Calculated properties

At the r2SCAN+rVV10 with HSE06 band edges level, tetragonal AcOBr (001) on a cubic BaSnO3 (100) substrate shows a valence-band edge of AcOBr above that of BaSnO3 of -1.57 eV and a conduction-band edge of AcOBr above that of BaSnO3 of 1.03 eV.
At the r2SCAN+rVV10 with HSE06 band edges level, R-3 CaSnO3(01-12) on I-42d CuGaS2(101) shows a valence-band edge of CaSnO3 above that of CuGaS2 of -2.68 eV and a conduction-band edge of CaSnO3 above that of CuGaS2 of -0.0581 eV.
At the r2SCAN+rVV10 with HSE06 band edges level, cubic CoSb3 (110) on a cubic RbHgF3 (110) substrate shows a valence-band edge of CoSb3 above that of RbHgF3 of 1.78 eV and a conduction-band edge of CoSb3 above that of RbHgF3 of 0.351 eV.
At the r2SCAN+rVV10 with HSE06 band edges level, rhombohedral NaRhO2 (0001) on an orthorhombic CaSO4 (001) substrate shows a valence-band edge of NaRhO2 above that of CaSO4 of 5.89 eV and a conduction-band edge of NaRhO2 above that of CaSO4 of 0.916 eV.
At the r2SCAN+rVV10 with HSE06 band edges level, cubic TmNiSb (110) on a monoclinic CuNbO3 (110) substrate (remark: 4f levels left out) shows a valence-band edge of TmNiSb above that of CuNbO3 of 1.67 eV and a conduction-band edge of TmNiSb above that of CuNbO3 of -0.193 eV.
According to r2SCAN+rVV10 with HSE06 band edges, cubic BaSe (100) on a cubic RuGe (100) substrate has a valence-band edge of BaSe above that of RuGe of -1.29 eV and a conduction-band edge of BaSe above that of RuGe of 0.830 eV.
According to r2SCAN+rVV10 with HSE06 band edges, monoclinic Cu2GeS3 (010) on a cubic Si (100) substrate, fit 2 has a valence-band edge of Cu2GeS3 above that of Si of -0.0312 eV and a conduction-band edge of Cu2GeS3 above that of Si of 0.0831 eV.
At the r2SCAN+rVV10 with HSE06 band edges level, orthorhombic NiFe2O4 (100) [spinel (110)] on a cubic InP (110) substrate shows a valence-band edge of NiFe2O4 above that of InP of -0.748 eV and a conduction-band edge of NiFe2O4 above that of InP of 0.384 eV.
According to r2SCAN+rVV10 with HSE06 band edges, Pca21 HfO2(100) on Fm-3m Rb2SnCl6(100) has a valence-band edge of HfO2 above that of Rb2SnCl6 of -0.248 eV and a conduction-band edge of HfO2 above that of Rb2SnCl6 of 2.02 eV.
According to r2SCAN+rVV10 with HSE06 band edges, trigonal BaMg2P2 (0001) on a rhombohedral ZnGeO3 (0001) substrate has a valence-band edge of BaMg2P2 above that of ZnGeO3 of 3.38 eV and a conduction-band edge of BaMg2P2 above that of ZnGeO3 of 0.678 eV.
At the r2SCAN+rVV10 with HSE06 band edges level, cubic RbCl (100) on a cubic BaZrO3 (100) substrate shows a valence-band edge of RbCl above that of BaZrO3 of -0.756 eV and a conduction-band edge of RbCl above that of BaZrO3 of 0.857 eV.
According to r2SCAN+rVV10 with HSE06 band edges, cubic RbF (100) on a cubic ScNiSb (100) substrate has a valence-band edge of RbF above that of ScNiSb of -5.81 eV and a conduction-band edge of RbF above that of ScNiSb of 1.57 eV.
At the r2SCAN+rVV10 with HSE06 band edges level, tetragonal ZnSb2O6 (101) on a TiO2 (101) [P42/mnm] substrate, fit 2 shows a valence-band edge of ZnSb2O6 above that of TiO2 of -0.288 eV and a conduction-band edge of ZnSb2O6 above that of TiO2 of -0.851 eV.
At the r2SCAN+rVV10 with HSE06 band edges level, tetragonal PdSe (100) on a cubic Ge (111) substrate shows a valence-band edge of PdSe above that of Ge of -0.637 eV and a conduction-band edge of PdSe above that of Ge of -0.400 eV.
At the r2SCAN+rVV10 with HSE06 band edges level, hexagonal InN (10-10) on a monoclinic GdTaO4 (001) substrate (remark: 4f levels left out) shows a valence-band edge of InN above that of GdTaO4 of 2.56 eV and a conduction-band edge of InN above that of GdTaO4 of -2.36 eV.
At the r2SCAN+rVV10 with HSE06 band edges level, P63mc AlN(11-20) on Pbca HfO2(010) shows a valence-band edge of AlN above that of HfO2 of 0.943 eV and a conduction-band edge of AlN above that of HfO2 of 0.578 eV.